{"formula": "non-crystalline In–Ga–Zn oxide with [In]:[Ga]:[Zn] = 2:1:1", "case": "Zn atom (bonded to 4 O at 1.93 to 2.02 Å), defect-free, quenched sample 8", "xc": "HSE06 on r²SCAN geometries", "remark": "such values missed their lab check; a learned potential made the glass", "⁶⁷Zn NMR quadrupolar coupling parameter C_Q [MHz]": 18.1}